First-principles data

F2NpO2, 2D sheet; HSE03; maximum local spin moment 1.121 Bohr magnetons
AuBaGa (space group Pnma, #62); HSE06 hybrid DFT; DOS within ~0.4 eV of EF 0.354 states/eV per atom
Ir2In3 (space group P-3m1); DFT (PBEsol); C33 282.1 GPa; C44 48.64 GPa; ν_VRH 0.341; vL (polycrystal) 4.202 km/s; transverse wave speed cT in a polycrystalline solid 2.065 km/s; elastic Debye temperature θD 258.0 K
AgCd4 (space group I4/m, #87); r2SCAN meta-GGA (remark: doubtful); cell parameter a 6.924 angstrom; c 4.248 angstrom
Ba2MgS4Sr (space group P2/m, #10); BEEF-vdW; directionally averaged hole effective mass (harmonic mean) 0.585 m_e
B2 GaNi; WC; DOS within ~0.4 eV of EF 0.463 states/eV per atom
Ir4Sb4ScTa2Y (space group P21, #4), superlattice period 2 + 2; PET-MAD-S 1.6 (machine-learned potential); ΔEf -0.8 eV per atom
Au3InSb2 (space group I4/mmm, #139); SG4 (remark: doubtful: it includes the strain energy of another functional's geometry); ΔEf -0.1 eV per atom
Ni2C (space group P63/mmc); DFT-LDA; calculated band-gap energy 0.0 eV
AuNiPt8Ru2 (space group Pmm2, #25), superlattice period 1 + 1; PET-OMat-S (machine-learned potential); polycrystalline shear modulus in the Voigt-Reuss-Hill approximation 47.56 GPa; VRH Young's modulus 133.4 GPa; ν_VRH 0.403; vL (polycrystal) 3.984 km/s; transverse wave speed cT in a polycrystalline solid 1.609 km/s; elastic Debye temperature θD 219.0 K
AlBaHSn (space group P3m1, #156); TASK; CBM effective mass 0.34 m_e
PtRuV2 (space group Pmmm, #47), superlattice period 3 + 3; r2SCAN meta-GGA; ΔEf -0.4 eV per atom
NbO4Ru (space group Pmn21, #31), superlattice period 2 + 2; r2SCAN meta-GGA; average distance from Nb to its 6 nearest neighbors 2.015 angstrom
α-B2Mo; HSEsol; DOS within ~0.4 eV of EF 0.396 states/eV per atom
AuCuF2S2 (space group P2/c, #13), superlattice period 2 + 2; DFT-LDA; calculated band-gap energy 0.0 eV
Mn3OTi3 (space group P31m, #157), superlattice period 1 + 1; HSE06 hybrid DFT (remark: doubtful); net magnetic moment μ 1.2 μB per atom